rSCAN run on lanthanum palladium germanide (La2Pd3Ge) in R-3m, #166 (remark: doubtful: it includes the strain energy of another functional's geometry) finished: formation energy = -0.82 eV/atom
PBEsol run on ZrPtPdIn in F-43m finished: formation energy = -0.80 eV/atom
SCAN+rVV10 run on NaIrF6 in R-3 (remark: doubtful: it includes the strain energy of another functional's geometry) finished: formation energy = -2.01 eV/atom
HSE06 run on CaLa2GeO in P4/mmm, #123 (remark: doubtful: it includes the strain energy of another functional's geometry) finished: formation energy = -1.47 eV/atom
HSE06 run on PbHg4Se2Te3 in I-4m2, #119 finished: formation energy = -0.25 eV/atom
PBEsol run on NaAu3SnTe4 in P-43m finished: formation energy = 0.03 eV/atom
WC run on Ca2Cl3F in Pmn21 finished: formation energy = -3.05 eV/atom
rVV10 run on NbMo3Se2Te6 in P3m1, #156 finished: formation energy = -0.32 eV/atom